Computed values

## (2×1)-reconstructed Si(100) carrying one H on every dimer atom, etch step (*Si)2SiCl2 + HCl(g) → (*Si)SiCl3 + *SiH (HCl breaking the Si-Si back bond; once the site has reacted with 1 HCl), 1.18 nm² cell
r²SCAN+rVV10 results
remark: other bonds change too
ZPE correction to the activation energy from the adsorbed state: -0.05 eV
ZPE(TS) − ZPE(separated reactants): -0.02 eV
ΔZPE of reaction (separated reactants → product): 0.02 eV

## hydroxylated α-cristobalite SiO2(101) with 4.9 single silanols per nm², reaction O-MoCl4* + iPrOH → O-MoCl3(OiPr)* + HCl (co-reactant's ligand exchange; following O-H* + MoCl5 → O-MoCl4* + HCl; the grafted Mo is bonded to one O of the surface), 1.63 nm² cell
r²SCAN+rVV10 results
ZPE correction to the activation barrier, relative to the adsorbed state: -0.15 eV
zero-point correction to ETS, with the separated reactants as the zero of energy: -0.12 eV
zero-point correction to E_ads before reaction: 0.03 eV
change in the reaction energy on including ZPE, for separated reactants going to separated products: -0.14 eV

## clean Si(001)-(2×1) under +3.0% biaxial strain, reaction Ge (adatom) + Si (top layer) → Ge (top layer) + Si (adatom) (an adatom's exchange into the top layer), 2.51 nm² cell
r²SCAN+rVV10 results
remark: a bare dimer is flat rather than buckled in some state; on this stretched face a flat dimer may be lower
zero-point correction to the activation barrier, from the start of the path: -0.02 eV
change in the calculated reaction energy on including ZPE: 0.00 eV